At the rev-vdW-DF2 level, a 6-atom Fe cluster on bare GaN(10-10) (unreacted with the surface) (remark: the same calculation in r2SCAN+rVV10 missed its lab check; a larger cell may hold a lower, longer shape; the flat form isn't level) shows an energy of the heaped or upright form less the flat-lying form of 0.10 eV.
At the RPBE level, a cluster of 4 Bi atoms on the bare TiC(100) surface (no reaction with the surface) (remark: the same calculation in r2SCAN+rVV10 missed its lab check) shows an energy of the heaped or upright form less the flat-lying form of 0.83 eV.
At the DFT (PBEsol) level, an adsorbed rhenium cluster of 4 atoms on single-layer WS2 (no reaction with the surface) (remark: the same calculation in r2SCAN+rVV10 missed its lab check; rests on an intact structure that is metastable against reacting with the surface) shows an energy of the heaped or upright form less the flat-lying form of -1.76 eV.
According to r2SCAN+rVV10, a 3-atom Sn cluster on Pt(111) (unreacted with the surface) (remark: this method missed its lab check; the program warned about an electronic state) has an energy of the heaped or upright form less the flat-lying form of 2.87 eV.
At the r2SCAN+rVV10 level, 6-atom Zn cluster on the Rh(111) surface (no reaction with the surface) (remark: this method missed its lab check; a larger cell may hold a lower, longer shape; the program warned about an electronic state; the slab's magnetism may be an artefact) shows an energy of the heaped or upright form less the flat-lying form of 1.00 eV.
At the HSE06+D3(BJ)//r2SCAN+rVV10 level, a 6-atom Zn cluster on 4H-SiC(0001), with one H on each top Si atom (unreacted with the surface) (remark: the same calculation in r2SCAN+rVV10 missed its lab check; a larger cell may hold a lower, longer shape) shows an energy of the heaped or upright form less the flat-lying form of 0.09 eV.
According to rev-vdW-DF2, a 4-atom Sb cluster on bare rutile TiO2(110) (unreacted with the surface) (remark: the same calculation in r2SCAN+rVV10 missed its lab check; depends on the slab's thickness) has an energy of the heaped or upright form less the flat-lying form of -0.50 eV.
According to DFT (PBEsol), 4-atom Sb cluster on the Ir(111) surface (no reaction with the surface) (remark: the same calculation in r2SCAN+rVV10 missed its lab check) has an energy of the heaped or upright form less the flat-lying form of 3.18 eV.
According to r2SCAN+rVV10, a cluster of 6 Mn atoms on the bare MgO(100) surface (no reaction with the surface) (remark: this method missed its lab check) has an energy of the heaped or upright form less the flat-lying form of -0.78 eV.
According to r2SCAN+rVV10, the Sn_4 cluster on a 1T-HfS2 monolayer (no reaction with the surface) (remark: this method missed its lab check) has an energy of the heaped or upright form less the flat-lying form of 1.19 eV.
At the r2SCAN+rVV10 level, a 4-atom Bi cluster on Al(111) (unreacted with the surface) (remark: this method missed its lab check) shows an energy of the heaped or upright form less the flat-lying form of 0.67 eV.
According to rev-vdW-DF2, a 4-atom Sb cluster on bare β-Si3N4(0001) (unreacted with the surface) (remark: the same calculation in r2SCAN+rVV10 missed its lab check; the surface is metastable, as it has a lower form; the flat form isn't level) has an energy of the heaped or upright form less the flat-lying form of -1.75 eV.